Simulation summary

## FePO4 (I-4), element: Li
r2SCAN+U results
calculated electronic band gap with the voids filled by Li atoms: 3.18 eV